Computed values

r²SCAN gives Al₄Y₃ in Immm an incompressibility of 69 GPa.
r²SCAN+rVV10 gives AsInS₄ in P2/m (remark: without scattering by electrons) a lattice thermal conductivity κa at 300 K from r2SCAN BTE calculations of 6.92 W m-1 K-1, a r2SCAN lattice thermal conductivity κL in the b direction at 300 K from the phonon Boltzmann equation of 6.58 W m-1 K-1, a lattice thermal conductivity along the c axis at 300 K (BTE, r2SCAN) of 1.65 W m-1 K-1, a mean κ_lat at 300 K with no phonon–isotope scattering (r2SCAN phonon BTE) of 5.06 W m-1 K-1 and a maximum directional lattice thermal conductivity at 300 K from the Boltzmann transport equation with r2SCAN of 6.92 W m-1 K-1.
r²SCAN gives O₄SbV in I4₁md a total magnetic moment per atom of 0.3 Bohr magnetons per atom.
HSE06 predicts that SSiTe in C2/m has a volume of 38 Å³/atom.
r²SCAN predicts that Ge₄STe₃ in R3m has a formation energy per atom of 0.0 eV atom⁻¹.
r²SCAN predicts that a (4 0 1)-oriented surface of As₂Se₂Te in C2/m has a specific surface energy of 0.1 J m-2.
r²SCAN predicts that MgSmTl in P6̄2m has a formation energy per atom of -0.5 eV atom⁻¹.
PBEsol gives AlO₆Sc₃ in Cmc2₁ (temperature: 300) a PBEsol phonon thermal conductivity in the c direction at 300 K from the Boltzmann transport equation of 5.61 W m-1 K-1.
Boltzmann equation in r²SCAN+rVV10, with Li's mass set to 23 gives LiNSn in P6₃mc (temperature: 300, grain: 20, mass of: Li, mass: 23.0) a mean LTC at 300 K and 20 nm grain size from BTE calculations with the r2SCAN meta-GGA after changing one element's atomic mass of 2.22 W m-1 K-1.
In the lab, MoS2 (P63/mmc) shows a density of 5.024 g/cm³ and a cohesive energy of 5.13 eV per atom (heats of formation). r²SCAN+rVV10 gives 1T-MoS₂ a mass per unit volume of 4.96 g/cc, an energy relative to competing phases of 293 meV per atom, a cohesive energy of 4.75 eV atom⁻¹ and a density of states at the Fermi level of 0.36 per eV per atom.
r²SCAN+rVV10 predicts that the (111) surface of TiTe4 in P4/mcc has a specific surface energy of 0.4 J m-2.
r²SCAN gives Ca₃MgTe₄ in R3̄m (temperature: 300) a maximum directional lattice thermal conductivity at 300 K from the Boltzmann transport equation with r2SCAN of 3.62 W m-1 K-1, a mean κ_lat at 300 K with no phonon–isotope scattering (r2SCAN phonon BTE) of 3.25 W m-1 K-1, a 4ph scattering rate Γ_4ph normalised by the total rate for heat-carrying modes at 300 K (BTE with r2SCAN force constants) of 11.9 %, a phonon mean-free-path at a normalised accumulated thermal conductivity of 0.5 at 300 K (Peierls–Boltzmann equation, r²SCAN) of 20.7 nm, a lattice thermal conductivity κa at 300 K from r2SCAN BTE calculations of 2.98 W m-1 K-1 and a r2SCAN lattice thermal conductivity κL in the b direction at 300 K from the phonon Boltzmann equation of 2.98 W m-1 K-1.